Calculated properties

With RPBE ΔSCF on r2SCAN+rVV10 geometries, we obtain for a surface Ru atom (bonded to 9 Ru, and to Zn of the adsorbate; level with the adsorbate-free surface's top heavy atom; one of 3 alike) beside reacted ZnMe2 (split into CH3Zn (on Ru) and CH3 (on Ru)) on clean Ru(0001) (adsorbed at an areal density of 0.99/nm²) (remark: its lab check passed, but had no case like this; other products may be lower) a BE(Ru 3d5/2) relative to the Fermi edge with single-line experimental calibration of 279.63 eV and a Ru 3d5/2 relative binding energy (substrate line set to zero) of -0.36 eV.